{"formula": "NbMoCl8", "sg": "C2", "xc": "r2SCAN+rVV10", "E_f [eV per atom]": -1.39}